r²SCAN gives Si-doped InSb (F-43m, 4.5×10²⁰ cm⁻³, 3.12% of In sites substituted) (regular array of uncharged dopant atoms, r2SCAN+rVV10-optimized cell of the undoped host, spin-orbit effects omitted) (remark: not checked against measurements; the doped cell's gap is inverted) an electron–dopant coupling strength (RMS matrix element × cell volume, Δk = 0.83 Å⁻¹, 0.74 eV from the CB edge) of 230 eV Å³.

LAK on r2SCAN geometries predicts that rutile GeO$_{2}$ (P42/mnm) with F at 3.12% of the O positions and a dopant density of 2.2 × 10²¹ /cm³ (non-SOC calculation, ordered array of neutral impurities, host at its undoped r2SCAN lattice constants) (remark: not checked against measurements) has an electron–dopant coupling strength (RMS matrix element × cell volume, Δk = 0.90 Å⁻¹, 1.89 eV from the CB edge) of 35 eV Å³.

r²SCAN gives heavily selenium-doped BP (F-43m, 1.3×10²¹ dopant atoms/cm³ on 3.12% of the phosphorus sites) (non-SOC calculation, ordered array of neutral impurities, host at its undoped r2SCAN lattice constants) (remark: not checked against measurements) an electron–dopant coupling strength (RMS matrix element × cell volume, Δk = 0.69 Å⁻¹, 0.04 eV from the CB edge) of 6 eV Å³.

r²SCAN gives InGaZnO4 (R3m) with Sr on 6.25% of the Zn sites (7.7×10²⁰ cm⁻³) (crystal with Ga and Zn in separate layers, periodic array of neutral dopants, at the undoped r2SCAN lattice, site symmetry m, no spin-orbit coupling) (remark: not checked against measurements) an electron–dopant coupling strength (RMS matrix element × cell volume, Δk = 0.60 Å⁻¹, 1.09 eV from the CB edge) of 25 eV Å³.

TASK on r2SCAN geometries gives Cl-doped InP (F-43m, 6.1×10²⁰ cm⁻³, 3.12% of P sites substituted) (periodic array of neutral dopants, at the undoped r2SCAN+rVV10 lattice, site symmetry m, no spin-orbit coupling) (remark: not checked against measurements; the host is distorted throughout the cell) an electron–dopant coupling strength (RMS matrix element × cell volume, Δk = 0.93 Å⁻¹, 0.90 eV from the CB edge) of 91 eV Å³.

LAK on r2SCAN geometries gives Zn$_{2}$SnO$_{4}$ (P$_{4122}$) with Si at 6.25% of the Sn positions and a dopant density of 7.7×10^20 cm^-3 (non-SOC calculation, ordered array of neutral impurities, host at its undoped r2SCAN lattice constants) (remark: not checked against measurements) an electron–dopant coupling strength (RMS matrix element × cell volume, Δk = 0.63 Å⁻¹, 1.11 eV from the CB edge) of 38 eV Å³.

HSE06 on r2SCAN geometries gives 4H-SiC (P63mc) with Pb on 1.56% of the C sites (7.6×10²⁰ cm⁻³) (periodic array of neutral dopants, site beside 4 Si (hexagonal), at the undoped r2SCAN lattice, site symmetry 3m, no spin-orbit coupling) (remark: not checked against measurements; another form is close in energy, and other methods may prefer it) an electron–dopant coupling strength (RMS matrix element × cell volume, Δk = 1.18 Å⁻¹, 0.00 eV from the CB edge) of 100 eV Å³.

LAK on r2SCAN geometries gives InGaZnO$_{4}$:Y (R3m, 11.1% substitution on the In site, [Y] = 1.4×10²¹ cm⁻³) (Ga/Zn layer-ordered crystal, periodic neutral dopants, pristine r2SCAN cell, no SOC) (remark: not checked against measurements) an electron–dopant coupling strength (RMS matrix element × cell volume, Δk = 0.73 Å⁻¹, 1.51 eV from the CB edge) of 26 eV Å³.

HSE06 on r2SCAN geometries predicts that InAlP$_{2}$ in space group P-4m2 doped to 1.4×10²¹ cm⁻³ with Se on the P sublattice (6.25% of sites) (ordered alloy supercell, periodic charge-neutral doping, pristine r2SCAN lattice constants, SOC not included) (remark: not checked against measurements) has an electron–dopant coupling strength (RMS matrix element × cell volume, Δk = 1.11 Å⁻¹, 0.14 eV from the CB edge) of 77 eV Å³.

r²SCAN predicts that hexagonal wurtzite CdSe (P6₃mc) containing 4.9×10²⁰ I per cm³ on Se sites, 2.78% of them (regular array of uncharged dopant atoms, r2SCAN+rVV10-optimized cell of the undoped host, spin-orbit effects omitted) (remark: not checked against measurements) has an electron–dopant coupling strength (RMS matrix element × cell volume, Δk = 0.45 Å⁻¹, 0.98 eV from the CB edge) of 4 eV Å³.

HSE06 on r2SCAN geometries predicts that α-Ga$_{2}$O$_{3}$ (R-3c) containing 1.3×10²¹ cm⁻³ substitutional Ti on Ga sites (3.12% site fraction) (periodic neutral doping, host r2SCAN lattice, site symmetry 1, without spin-orbit coupling) (remark: not checked against measurements; another form is close in energy, and other methods may prefer it) has an electron–dopant coupling strength (RMS matrix element × cell volume, Δk = 0.70 Å⁻¹, 1.31 eV from the CB edge) of 50 eV Å³.

LAK on r2SCAN geometries gives S-doped AlP (F-43m, 7.6×10²⁰ cm⁻³, 3.12% of P sites substituted) (non-SOC calculation, ordered array of neutral impurities, host at its undoped r2SCAN lattice constants) (remark: not checked against measurements) an electron–dopant coupling strength (RMS matrix element × cell volume, Δk = 1.15 Å⁻¹, 0.00 eV from the CB edge) of 48 eV Å³.

LAK on r2SCAN geometries predicts that GaP (F-43m) with O on 3.12% of the P sites (7.7×10²⁰ cm⁻³) (periodic array of neutral dopants, at the undoped r2SCAN lattice, no spin-orbit coupling) (remark: not checked against measurements) has an electron–dopant coupling strength (RMS matrix element × cell volume, Δk = 1.15 Å⁻¹, 0.03 eV from the CB edge) of 30 eV Å³.

LAK on r2SCAN geometries gives InN (P63mc) with Te on 1.39% of the N sites (4.5×10²⁰ cm⁻³) (periodic array of neutral dopants, at the undoped r2SCAN lattice, no spin-orbit coupling) (remark: not checked against measurements) an electron–dopant coupling strength (RMS matrix element × cell volume, Δk = 0.37 Å⁻¹, 0.90 eV from the CB edge) of 43 eV Å³.

LAK on r2SCAN geometries gives diamond (Fd-3m) with Ge_C defects at a concentration of 1.4×10²¹ cm⁻³ (site fraction 0.781%) (non-SOC calculation, ordered array of neutral impurities, host at its undoped r2SCAN lattice constants) (remark: not checked against measurements) an electron–dopant coupling strength (RMS matrix element × cell volume, Δk = 0.88 Å⁻¹, 0.00 eV from the CB edge) of 12 eV Å³.

HSE06 on r2SCAN+rVV10 geometries predicts that 2H-MoSe2 (P63/mmc) with O on 6.25% of the Se sites (2.0×10²¹ cm⁻³) (bulk layered crystal, periodic array of neutral dopants, at the undoped r2SCAN+rVV10 lattice, no spin-orbit coupling) (remark: not checked against measurements) has an electron–dopant coupling strength (RMS matrix element × cell volume, Δk = 1.10 Å⁻¹, 0.03 eV from the CB edge) of 30 eV Å³.